First-principles data

* cadmium(II) sulfide(01-12) surface (R3m), half a layer of S termination above Cd and Cd and, on the other side, half a layer of S termination above Cd: r2SCAN+rVV10 mean surface energy 0.80 J/m², filled surface states above valence top 0.85 eV, mean tensile surface stress averaged over directions 0.1 N/m
* boron carbide (B13C2), (10-11) face, B termination above C and, on the other side, C termination above 2 B: DFT (r2SCAN) mean surface energy 3.21 J/m², mean tensile surface stress averaged over directions -1.5 N/m
* Sc2AuGa2(110) surface (P4/mbm), Ga termination above Sc and, on the other side, Sc2Ga2 termination above Ga: DFT (r2SCAN) mean surface energy 1.60 J/m², mean tensile surface stress averaged over directions 1.0 N/m
* CoAsS (Pca21), (001) surface, ending in S over Co and, on the other side, ending in As over Co: DFT (r2SCAN) mean surface energy 1.22 J/m², mean tensile surface stress averaged over directions 0.0 N/m
* AuCu3-type YIn3(110) surface (Pm-3m), YIn termination above 2 In and, on the other side, 2 In termination above YIn: DFT (r2SCAN) mean surface energy 0.89 J/m², mean tensile surface stress averaged over directions 1.3 N/m
* Fe2AuAl3(101) surface (P4/mmm), Al termination above AuAl and, on the other side, Fe termination above Fe: DFT (r2SCAN) mean surface energy 1.63 J/m², mean tensile surface stress averaged over directions 2.5 N/m
* ScCo6Ge6(10-11) surface (P-62m), Sc termination above Ge and, on the other side, Ge termination above Co: DFT (r2SCAN) mean surface energy 1.60 J/m², mean tensile surface stress averaged over directions 1.2 N/m
* CaZnGe(10-11) surface (P-6m2), half a layer of Zn termination above Ca and 2 Ge and, on the other side, half a layer of Zn termination above Ca and ZnGe: DFT (r2SCAN) mean surface energy 1.08 J/m², mean tensile surface stress averaged over directions 0.2 N/m
* Bi6ZrO12(10-11) surface (R-3), O termination above Bi and, on the other side, BiO termination above O: DFT (r2SCAN) mean surface energy 0.34 J/m², mean tensile surface stress averaged over directions 0.3 N/m
* CsH3P2O6 (P-1), (110) surface, ending in H over O and, on the other side, ending in P over CsO: DFT (r2SCAN) mean surface energy 0.31 J/m², empty surface states below conduction bottom 2.18 eV, mean tensile surface stress averaged over directions 0.2 N/m
* Sc4HfAg3(100) surface (P4/mmm), 4 Sc termination above HfAg3 and, on the other side, HfAg3 termination above 4 Sc: DFT (r2SCAN) mean surface energy 1.43 J/m², mean tensile surface stress averaged over directions 1.4 N/m
* Ba4ZrO6(10-11) surface (R-3c), O termination above Zr and, on the other side, O termination above Ba: DFT (r2SCAN) mean surface energy 0.86 J/m², filled surface states above valence top 0.40 eV, empty surface states below conduction bottom 1.05 eV, mean tensile surface stress averaged over directions -0.7 N/m
* NiIrCuGa(111) surface (F-43m), half a layer of Ni termination above Ga and, on the other side, half a layer of Ni termination above Cu: DFT (r2SCAN) mean surface energy 2.08 J/m², mean tensile surface stress averaged over directions 2.1 N/m
* Bi3SbTe6(001) surface (P21/m), Te termination above Bi and Te: r2SCAN+rVV10 mean surface energy 0.26 J/m², mean tensile surface stress averaged over directions 0.3 N/m
* Ca3Ni4Ga4(211) surface (I-43m), Ca (out of CaNiGa) termination above Ga and, on the other side, NiGa (out of CaNiGa) termination above 2 Ni: DFT (r2SCAN) mean surface energy 1.25 J/m², mean tensile surface stress averaged over directions 1.1 N/m
* GeAsTe2 (Pmmm), (101) surface, ending in 2 Te over GeAs and, on the other side, ending in GeAs over 2 Te: r2SCAN+rVV10 mean surface energy 0.24 J/m², mean tensile surface stress averaged over directions 0.9 N/m
* Ga2SbP(101) surface (I-42d), Sb termination above Ga and, on the other side, Ga termination above P: DFT (r2SCAN) mean surface energy 1.01 J/m², mean tensile surface stress averaged over directions 1.3 N/m
* rhodium triarsenide(110) surface (Im-3), As termination above 2 As and, on the other side, 2 As termination above Rh2As2: DFT (r2SCAN) mean surface energy 1.26 J/m², mean tensile surface stress averaged over directions -0.1 N/m
* Cu2ZnO4(100) surface (Fd-3m), half a layer of Zn termination above 2 O: DFT (r2SCAN) mean surface energy 1.27 J/m², mean tensile surface stress averaged over directions 2.0 N/m
* Ge3Si(101) surface (P-4m2), half a layer of Ge termination above GeSi: DFT (r2SCAN) mean surface energy 1.32 J/m², mean tensile surface stress averaged over directions 0.7 N/m
* half-Heusler YPdSb(111) surface, Sb termination above Pd and, on the other side, Y termination above Pd: DFT (r2SCAN) mean surface energy 1.59 J/m², mean tensile surface stress averaged over directions 0.6 N/m
* famatinite Cu3SbS4(110) surface (I-42m), CuSbS2 termination above S and, on the other side, S termination above 2 Cu: DFT (r2SCAN) mean surface energy 0.34 J/m², mean tensile surface stress averaged over directions 0.6 N/m
* TaMnFeAl (F-43m), (111) surface, ending in Ta over Fe and, on the other side, ending in Mn over Al: DFT (r2SCAN) mean surface energy 2.37 J/m², mean tensile surface stress averaged over directions 3.6 N/m
* NiPt4(110) surface (I4/m), Ni termination above Pt and, on the other side, Pt termination above Pt and Pt: DFT (r2SCAN) mean surface energy 2.10 J/m², mean tensile surface stress averaged over directions 2.5 N/m